First-principles data

When tetragonal PtPdSc₂ [P4/mmm] is calculated with mTASK, the DOS within ~0.4 eV of E_F is 0.485 states/eV per atom.